Simulation summary

intermediate in the gas-phase exchange of ligands between WO(CH3)3F and Al(CH3)3 to give WO(CH3)4 and Al(CH3)2F, S = 0, new bonds formed and old bonds not yet broken | ωB97X-V | Σq_Hirshfeld (atoms of reactant 1): 0.03 e